DFT-r2SCAN run on amorphous 4:1:1 indium-gallium-zinc oxide, In atom (bonded to 5 O; to 6 O without the defect; 2.49 Å from the defect) at an O vacancy holding two H (charge 0; as two H on metals; the missing O was bonded to 2 In, 1 Ga and 1 Zn; nearest metals Ga at 2.0 Å, In at 2.4 Å, Zn at 2.4 Å, In at 2.5 Å and In at 3.2 Å) (remark: not checked against measurements; a learned potential made the glass; with the core hole its sign may differ) finished: initial-state contribution to the In 1s binding energy shift from the average over In atoms in the defect-free film = 0.23 eV, initial-state ΔBE(In 1s) vs. the same atom without the defect = 0.37 eV